According to DFT-r2SCAN, a (11-20) film of BaMoF6 (about 11 Å thick (on the ordered crystal's own axes), with Cl for the outermost F) has a maximum spin magnetic moment on a single atom of 1.265 μ_B. According to SevenNet-l3i5 (machine-learned potential), Sc substituting for Sn in Sn2TiO4 (P42/mbc) (1 in 8) has a substitution energy of -3.25 eV. At the DFT-r2SCAN level, a Co substitutional on Ni (Co_Ni) in NiCu2O4 (Fddd) (1 in 4) shows a cell parameter a of 7.762 angstrom, a cell parameter along the b axis of 7.769 angstrom, a lattice parameter c of 9.856 angstrom, an average nearest-neighbor distance at the 4-coordinate dopant site of 1.832 angstrom and a volume change per atom of 0.322 %. According to HSE03, NbSnTeS2Se (Cm) has a DOS near EF (about ±0.4 eV) of 0.322 states/eV per atom. At the N12 level, the (010) face of Sc3RhCo2Ge3 (Amm2) (22.1 Å film) shows a calculated bandgap energy of 0.00 eV. According to DFT-PBEsol, TiOsRuSi (F-43m) has a heat of formation of -0.79 eV per atom. At the HISS+SOC level, the (010) surface of SrPt2InSb (P21/m) (4.5 Å film) (remark: doubtful: it includes the strain energy of another functional's geometry) shows a surface energy per unit area of 0.74 J/m^2. According to DFT-HSE06, the neutral Ti vacancy (V_Ti) (site 1 of 6) in Ti6Cr2C3N5 (P1) (32-atom cell, from the pure elements) (remark: doubtful: it includes the strain energy of another functional's geometry) has an energy of formation of 5.58 eV. At the vdW-DF2 level, the (110) face of Rb2Co2NiS4 (Fmmm) (9.8 Å film) shows a net magnetic moment μ of 0.33 μB/atom. At the PET-OMat-S (machine-learned potential) level, a neutral C interstitial in Pt6Zn8Al (R-3) (30-atom cell, from the pure elements) shows an energy of formation of 2.87 eV. According to MACE-MPA-0 (machine-learned potential), CrCo8 (I4/mmm) has a bulk modulus B0 of 206 GPa. At the DFT-PBEsol level, the neutral Ga vacancy (V_Ga) (site 3 of 5) in InGa5AlP7 (Imm2) (28-atom cell) shows an average displacement of first-nearest-neighbor atoms away from the defect site of -0.180 angstrom and a largest atomic shift in the host crystal of 0.299 angstrom. At the DFT (LDA) level, the (010) face of ordered Ga0.4Al0.6As0.2Sb0.8 (Cm) (4.3 Å film) (remark: doubtful: it includes the strain energy of another functional's geometry) shows a surface energy per unit area of 0.59 J/m^2. At the HSEsol level, CaZn (R-3m) shows a DOS near EF (about ±0.2 eV) of 0.621 states/eV per atom and a Fermi velocity averaged over the Fermi surface of 5.995 10⁵ m/s. At the DFT-r2SCAN level, the neutral Ni vacancy (V_Ni) in Hf4NiAl (P4/mcc) (24-atom cell) shows an average displacement of first-nearest-neighbor atoms away from the defect site of 0.015 angstrom and a largest atomic shift in the host crystal of 0.064 angstrom. At the DFT-PBEsol level, Nb4AgSnC2 (P-6m2) shows a DOS near EF (about ±0.2 eV) of 0.532 states/eV per atom. According to MACE-MPA-0 (machine-learned potential), neutral Nb on the Mo site (Nb_Mo) (site 1 of 3) in NbMo11Al4 (I-42m) (32-atom cell, from the pure elements) has an energy of formation of -0.01 eV. At the DFT-r2SCAN level, the neutral Mn vacancy (Vac_Mn) in TaVMn (Imma) (36-atom cell) shows an average displacement of first-nearest-neighbor atoms away from the defect site of -0.088 angstrom and a largest atomic shift in the host crystal of 0.107 angstrom. According to DFT-HSE06, La6GeP2Te3 (P-1) has a DOS near EF (about ±0.4 eV) of 0.314 states/eV per atom. According to DFT-PBEsol, the (010) face of ordered Sn0.4Ge0.6Se0.8Te0.2 (Cm) (4.1 Å film) has an electron affinity χ of 3.90 eV. According to DFT-HSE06, neutral interstitial O (O_i) in CsAu3S2 (P-3m1) (36-atom cell) has a calculated largest spacing between adjacent energy levels near the Fermi level of 2.544 eV and a calculated gap between the highest occupied and lowest unoccupied levels of 2.544 eV. At the optB88-vdW level, the (11-20) face of SrIrCuZn (R3m) (6.4 Å film) shows a calculated bandgap energy of 0.00 eV. According to DFT-PBEsol, a Ba substitutional on Sr (Ba_Sr) in SrPdBi2O6 (R3) (1 in 4) has a calculated largest spacing between adjacent energy levels near the Fermi level of 0.926 eV and a calculated gap between the highest occupied and lowest unoccupied levels of 0.926 eV. According to DFT-r2SCAN, neutral interstitial O (O_i) in Ti2SiAs3 (P-4m2) (24-atom cell) has a largest atomic shift in the host crystal of 0.385 angstrom.